## bare Ir(111) slab, N atom (bonded to 2 C and Hf, and to Ir of the surface; one of 2 alike) of intact adsorbed HfCp(NMe2)3, coverage 0.98 per nm²
RPBE ΔSCF on r2SCAN+rVV10 geometries results
remark: its lab check passed, but had no case like this; partly dissociated, with a bond stretched by over 18%
BE(N 1s) relative to the Fermi edge with single-line experimental calibration: 398.26 eV

## tantalum adatom on iron (100)
r2SCAN+rVV10 results
remark: this method missed its lab check on barriers
lowest hopping diffusion barrier: 0.616 eV
E_exch, barrier for swapping with a top-layer atom: 0.782 eV

## clean (101)-oriented anatase-type TiO2 surface, Ti atom (bonded to 4 Cl, and to 2 O of the surface) of intact adsorbed TiCl4, coverage 0.86 per nm²
PBEsol ΔSCF on r2SCAN+rVV10 geometries results
remark: its lab check passed, but had no case like this; its calibration, in a metal, may not carry over; less sure for a transition metal in a compound
Ti 2p3/2 binding energy (referenced to the vacuum level of the adsorbate-free surface, calibrated to one measured line): 462.95 eV

## clean Cu2O(111) slab, surface O atom (bonded to H and 3 Cu; 0.1 Å below the adsorbate-free surface's top heavy atom) beside reacted HBr (split into Br (on Cu) and H (on O)), coverage 0.81 per nm²
r2SCAN on r2SCAN+rVV10 geometries results
remark: another termination may be more stable; the surface is metastable, as it has a lower form; includes a rearrangement of the slab; other products may be lower
ground-state QTAIM charge of O: -1.24 e
Bader charge of O with the core hole (hole charge included): -0.88 e

## carbon (C) [Fd-3m, #227], H interstitial at the interstitial-type Frank partial dislocation, Burgers vector 1/3⟨111⟩, line along ⟨110⟩, fault plane (111), core structure: 5/7 ring, with every atom fourfold, one defect per 10.1 Å of line
HSE06 on r2SCAN geometries results
remark: the same calculation in r2SCAN missed its lab check in Si
defect–dislocation binding energy for q = 0, positive for attraction: 3.98 eV
defect–dislocation binding energy for q = +1, positive for attraction: 3.07 eV
defect–dislocation binding energy for q = -1, positive for attraction: 4.89 eV

## O_i in a-In-Zn-O (In:Zn = 5:1), at a site where it rests at charge 0 as a peroxide ion, with O bonded to Zn at 2.02 Å, Zn at 2.04 Å, In at 2.26 Å, and O bonded to In at 2.14 Å, In at 2.15 Å, Fermi level at the conduction band minimum, against ½O2
HSE06 (relaxed in HSE06) results
remark: a learned potential made the glass; not checked against measurements, and a related check on crystals missed; one site in one model; includes a lasting rearrangement of the glass
E^f (q = 0): 1.00 eV
E^f (q = -1): 0.22 eV
E^f (q = -2): -0.10 eV

## bare Cu(111) slab, C atom (in CH3; bonded to 3 H, and to 3 Cu of the surface; one of 2 alike) of the adsorbed product of the step AlMe2* → AlMe* + Me* (earlier: AlMe3 monomer dissociates at its bond to Me), coverage 1.14 per nm²
r2SCAN on r2SCAN+rVV10 geometries results
remark: the product may have lower forms
ground-state QTAIM charge of C: -0.38 e
Bader charge of C with the core hole (hole charge included): -1.20 e
increase in the adsorbate's Bader electron population with the core hole (an overestimate of the charge transfer): 0.67

## amorphous In-Ga-Zn oxide (In:Ga:Zn = 5:1:6), O atom (bonded to 1 In and 3 Zn; 3.32 Å from the defect) at interstitial H (charge +1; as a hydroxyl; nearest metals Zn at 2.4 Å, Ga at 2.5 Å, In at 2.7 Å, In at 2.7 Å and In at 3.0 Å)
r²SCAN results
remark: such values missed their lab check; a learned potential made the glass; includes a lasting rearrangement of the glass
¹⁷O quadrupole coupling constant (C_Q): -3.30 MHz
asymmetry ηQ of the quadrupole coupling tensor: 0.26

## reaction TiCpCl2* → TiCl2* + (Cp)* on Si/Ti-terminated C54-TiSi2(131) (axes a < b < c)
harmonic transition-state theory on rev-vdW-DF2 results
remark: this method missed its lab check on barriers; the barrier may be too low, as DFT didn't follow the whole path; a much lower path may exist; DFT didn't follow the whole path
log10 of the forward rate coefficient in s⁻¹ at 200 °C: 0.4
log10 of the forward rate coefficient in s⁻¹ at 300 °C: 2.6
log10 of the forward rate coefficient in s⁻¹ at 400 °C: 4.2
log10(k_rev/s⁻¹) at 300 °C, per site at unit coverages: 0.0

## palladium (111) surface, bare before adsorption, with 15.3 × 10¹⁴ Br atoms/cm² adsorbed, 0.79 nm² cell
r2SCAN+rVV10 results
remark: a rebuilt layer, which a real surface needn't reach; from a provisional projection; its electronic state is in doubt; r2SCAN+rVV10's magnetism here may be an artefact
pre-modification mean ICOHP of intact back bonds to Pd for lifted surface Pd coordinated by 4 added Br: -0.96 eV
ICOHP averaged over the remaining back bonds to Pd after the modification step, for a lifted surface Pd bonded to 4 of the added Br atoms: -0.14 eV

## V_O with NH added near the interface of m-HfO2(001) on a-SiO2, 6.2 Å into the amorphous SiO2 from interface 1
r²SCAN results
remark: one site in one model; not checked against measurements
energy released on binding a free NH radical (positive if bound), charge 0 throughout: 5.89 eV
binding energy (positive if bound) relative to a free NH radical (Fermi level at mid-gap of monoclinic HfO2): 5.89 eV
binding energy (positive if bound) relative to a free NH radical (Fermi level at the CBM of monoclinic HfO2): 5.89 eV

## Si vacancy with N in place of C beside it near the interface of SiO2 on the polar faces of 4H-SiC, 3.2 Å into the 4H-SiC from interface 1, the Si face, (0001), of 4H-SiC against SiO2
r²SCAN results
remark: one site in one model; not checked against measurements
passivation reaction energy (negative if exothermic) exchanging atoms with N2 molecules and graphite (Fermi level at mid-gap of 4H-SiC): -3.01 eV

## GaEt3 adsorbed on bare hexagonal La2O3(0001), coverage 0.83 per nm², intact
HSE06-D3//r2SCAN+rVV10 results
remark: not checked against measurements
adsorbate binding energy Eb (more negative = stronger binding): -2.12 eV

## α-aluminum trifluoride [R-3c, #167], vanadium incorporated on the Al sublattice
DD-RSH-CAM results
remark: less sure for a partly filled d or f shell; the carriers may be the host's own; a charge may not be stable; the host's gap may be too wide; this method missed its lab check
(2+/+) charge transition level above the VBM: 2.30 eV
(2+/+) charge transition level below the CBM: 13.22 eV

## WS2 (N = 6) in the AbA–CaC–BcB–CaC–AbA–BcB stacking order, sites lettered from the bottom, anions in capitals
HSE06-D3(BJ) on r2SCAN+rVV10 geometries results
remark: not checked against measurements
change in electrostatic potential from the bottom vacuum to the top vacuum: -49.5 mV
2D polarization Pz (+z upward, normal to the layers): -0.438 pC/m

## the reaction Al(CH3)(Cp)* → Al(Cp)* + CH3* on Al/Cu-terminated θ-CuAl2(101)
r2SCAN+rVV10//rev-vdW-DF2 results
remark: the same calculation in rev-vdW-DF2 missed its lab check
Ea from the adsorbed reactant: 0.56 eV

## baddeleyite-type hafnium dioxide, pair made of Zr incorporated on the Hf sublattice and S incorporated on the O sublattice, charge +1, spin 1/2, on the O site with 3 Hf at a mean 2.08 Å, about C1 symmetry, nucleus: O with 3 Hf at 2.06 to 2.23 Å and 1 S at 2.35 Å, 2.35 Å from the atom with the most spin
HSE06 results
remark: this charge is never the stable one
p-projected spin magnetization within the atom's PAW sphere: 0.236 electrons

## α-quartz GeO2 [P3121], Ti on Ge's site, net spin 1 μB at charge +1 and 0 μB at charge 0
HISS results
remark: the same atoms are lower as another defect; this method missed its lab check
(+/0) charge transition level above the VBM: 0.86 eV
(+/0) charge transition level below the CBM: 6.05 eV

## gas-phase reaction Ti(CH3)Cl3 + H2O2 → Ti(CH3)(OOH)Cl2 + HCl
transition-state theory with Eckart tunneling on CCSD(T)//ωB97X-D3(BJ) results
remark: the same calculation in ωB97M-V missed its lab check on rates; its basis overbinds saddles with such heavy atoms, so the barrier is probably too low
log₁₀ of the rate coefficient in cm³ molecule⁻¹ s⁻¹ at 100 °C in the high-pressure limit: -18.0
log₁₀ of the rate coefficient in cm³ molecule⁻¹ s⁻¹ at 200 °C in the high-pressure limit: -17.3
log₁₀ of the rate coefficient in cm³ molecule⁻¹ s⁻¹ at 300 °C in the high-pressure limit: -16.8
log₁₀ of the rate coefficient in cm³ molecule⁻¹ s⁻¹ at 400 °C in the high-pressure limit: -16.4

## gaseous SnHMe2, name: hydridodimethyltin
binary-encounter-Bethe (BEB) theory on G0W0 levels//ωB97X-D3(BJ) results
remark: not checked against measurements
electron-impact total ionization cross section (TICS) at 8 eV: 0.0434 Å²
electron-impact total ionization cross section (TICS) at 10 eV: 0.427 Å²
electron-impact total ionization cross section (TICS) at 12 eV: 1.18 Å²
electron-impact total ionization cross section (TICS) at 15 eV: 2.59 Å²
electron-impact total ionization cross section (TICS) at 20 eV: 5.52 Å²
electron-impact total ionization cross section (TICS) at 30 eV: 9.14 Å²

## amorphous SiO2 with a surface OH density of 4.1 nm⁻², etch step (*O)2SiF2 + HF(g) + iPrOH(g) → (*O)SiF3 + *OH + CH3(CH(CH3)(OH))(g) (HF breaking the Si-O back bond, with iPrOH as the proton's relay; once the site has reacted with 1 HF), at the Si that starts bonded to F at 1.57, F at 1.58, O at 1.60 and O at 1.61 Å, whose 1.61 Å bond breaks, 1.45 nm² cell
HSE06-D3(BJ)//r2SCAN+rVV10 results
remark: r2SCAN+rVV10 missed its lab check on barriers; one patch of a glass that a learned potential made; one site of one small amorphous model; the surface is metastable, as it has a lower form
E_act (adsorbed reactants → TS): 0.69 eV
overall activation energy (maximum energy rise from any state to any later state, desorption included): 1.08 eV

## clean InP (001) 2×4 mixed-dimer structure, reaction Sb2(g) → Sb2* (adsorption of a growth species), 2.77 nm² cell
r2SCAN+rVV10 results
remark: not checked against measurements; a bond of the slab itself opens
adsorption energy, negative when bound: -3.49 eV

## fifth transition state in the aqueous oxidation of the Ge-Si bond of Ge(OH)F2-SiH3 (a cluster model of SiGe) by H2O2, 3 further explicit waters, etchant at 1 mol/L, multistep oxidation; at this point: Ge-O forms, O-O breaks and 3 H transfers
ωB97M-V/SMD//B3LYP-D4 results
remark: probably too high, as this functional overestimates saddles with a long O-O bond
charge of the central Ge in Knizia's intrinsic atomic orbital scheme: 1.16 e
IAO-derived partial atomic charge on the Si being displaced: 1.03 e
Wiberg bond order of the Ge–O bond being formed: 0.47

## cubic boron monoarsenide [F-43m, #216], He hopping between interstitial positions, path: the lowest for long-range travel, charge 0
HSE06 results
remark: not checked against measurements
ΔP_min, lowest principal value of the transition-state elastic dipole tensor less the orientational average of the ground-state one (P > 0 for expansion): -4.6 eV
second-largest eigenvalue of the migration dipole tensor P_sad − ⟨Pgs⟩, ground state averaged over its orientations, positive sign for dilation: 5.3 eV
highest principal value of the activation elastic dipole tensor (saddle point minus orientation-averaged ground state, positive for expansion): 5.3 eV